{"formula": "an extra W atom in amorphous Ti38B25N37", "case": "relaxed from the largest voids, mean over sites", "xc": "RPBE on r2SCAN geometries", "remark": "not checked against measurements; a learned potential made the glass; the glass settled further at some sites", "solution energy relative to bulk W [eV]": 0.94}
{"formula": "an extra Ru atom in amorphous Al2SiO5", "case": "charge -1, Fermi level at mid-gap, mean over cells' lowest sites", "xc": "r2SCAN+rVV10 on r2SCAN geometries", "remark": "not checked against measurements; a learned potential made the glass", "solution energy relative to bulk Ru [eV]": 4.81, "solution energy relative to a free Ru atom [eV]": -1.86}